compound & case & method & remark & alloy formation energy referenced to the corresponding NiPS$_3$ and NiPSe$_3$ sheets [meV per atom] \\
\hline
NiPSe$_2$S & freestanding sheet & optB86b-vdW & not the ground state; doubtful: it includes the strain energy of another functional's geometry & 5.773 \\